PtBaH2 in R-3m, No. 166 was studied in HSE, where its volume equals 19.4 Å³/atom.
Ga2SiO5 in Cmcm, No. 63 was studied in MACE-MPA-0 (machine-learned potential), where its volume equals 10.3 Å³/atom.
Within HISS, RhZr2Mg in P4mm, No. 99 (under an applied pressure of 6 GPa) (remark: without LO-TO splitting) is found to have a highest zone-center phonon of 318 cm-1.
SnMg4SiO8 in F-43m, No. 216 was studied in r²SCAN, where its highest zone-centre vibration of the computed cell equals 809.0 cm⁻¹ and its energy of mixing from Mg2SiO4 and Mg2SnO4 in the Fd-3m structure equals 33.87 meV/atom.